{"compound": "A15 Nb3Os(221) surface", "method": "DFT (PBEsol)", "surface energy [J/m²]": 3.06}
{"compound": "LaCu(010) surface", "space_group": "Cmcm", "method": "DFT (r2SCAN)", "surface energy [J/m²]": 0.73}
{"compound": "Na3Sc2Pb3(10-10) surface", "space_group": "P63/mcm", "method": "DFT (r2SCAN)", "surface energy [J/m²]": 0.54}
{"compound": "BaSrCeBiO6(1-12) surface", "space_group": "P-1", "method": "r2SCAN+rVV10", "remark": "perhaps lowered by a distortion", "surface energy [J/m²]": 0.76}
{"compound": "2H delafossite AgInO2(21-30) surface", "method": "DFT (r2SCAN)", "surface energy [J/m²]": 0.99}
{"compound": "Ag2ZnSnS4(112) surface", "space_group": "I-42m", "method": "r2SCAN+rVV10", "surface energy [J/m²]": 0.64}
{"compound": "Ca2LaSnN", "space_group": "P4/mmm", "system": "(110) surface", "method": "r2SCAN+rVV10", "surface energy [J/m²]": 1.09}
{"compound": "Ca2Rh3Si5", "space_group": "Ibam", "system": "(101) surface", "method": "DFT (r2SCAN)", "surface energy [J/m²]": 1.23}
{"compound": "SmMn2Si2", "space_group": "I4/mmm", "system": "(103) surface", "method": "DFT (r2SCAN)", "surface energy [J/m²]": 1.28}
{"compound": "La2Pd5Cu5(111) surface", "space_group": "Pmmm", "method": "DFT (r2SCAN)", "surface energy [J/m²]": 1.47}
{"compound": "BaZn2O3(001) surface", "space_group": "Cmcm", "method": "DFT (r2SCAN)", "surface energy [J/m²]": 0.79}
{"compound": "RhGa15Ge4Sb8Te4", "space_group": "Cm", "system": "(001) surface", "method": "DFT (r2SCAN)", "surface energy [J/m²]": 0.56}
{"compound": "Lu4Ni2PbGe4(40-1) surface", "space_group": "C2/m", "system": "no spin", "method": "DFT (r2SCAN)", "surface energy [J/m²]": 1.05}
{"compound": "Pr2Ti3O8I2", "space_group": "Pbcn", "system": "(110) surface", "method": "DFT (r2SCAN)", "surface energy [J/m²]": 0.22}
{"compound": "TmCuMo2O8(010) surface", "space_group": "P2/c", "method": "DFT (r2SCAN)", "surface energy [J/m²]": 0.45}
{"compound": "AgZn2AlSe4(101) surface", "space_group": "I-42m", "method": "DFT (r2SCAN)", "surface energy [J/m²]": 0.45}
{"compound": "MnFeAl(10-13) surface", "space_group": "P63/mmc", "method": "DFT (r2SCAN)", "remark": "perhaps lowered by a distortion", "surface energy [J/m²]": 1.94}
{"compound": "Hf5O2N5(20-3) surface", "space_group": "C2/m", "method": "DFT (r2SCAN)", "surface energy [J/m²]": 1.71}
{"compound": "Ta3Os2(111) surface", "space_group": "Cmm2", "method": "DFT (r2SCAN)", "surface energy [J/m²]": 3.09}
{"compound": "YFe2SiC(111) surface", "space_group": "Cmcm", "method": "r2SCAN+rVV10", "surface energy [J/m²]": 2.35}
{"compound": "TlSb15Br48(021) surface", "space_group": "Cm", "method": "r2SCAN+rVV10", "surface energy [J/m²]": 0.17}
{"compound": "Hf3IrCu2", "space_group": "P-3m1", "system": "(10-13) surface", "method": "DFT (r2SCAN)", "surface energy [J/m²]": 1.92}
{"compound": "Ti3Ge", "space_group": "I-4", "system": "(100) surface", "method": "DFT (r2SCAN)", "surface energy [J/m²]": 1.89}
{"compound": "Zr3Si(001) surface", "space_group": "P42/n", "method": "DFT (r2SCAN)", "surface energy [J/m²]": 1.84}